Computed values

compound & space group & system & theory & density of states within about 0.2 eV of the Fermi level [states/eV per atom] \\
\hline
orthorhombic Zr$_2$V$_3$W$_4$Mo & Cmm2, no. 35 & - & r2SCAN & 0.940 \\
orthorhombic La$_2$PdCoSi$_4$ & Amm2, no. 38 & at 4 GPa & PBEsol & 0.358 \\